Computed values

crystal	system	functional	distance between Bi and its nearest neighbor B in the 0 charge state [Å]	off-center displacement of Bi (charge state 0) [Å]
zinc-blende boron arsenide	Bi on the As site (BiAs)	DD-RSH-CAM	2.23	0.01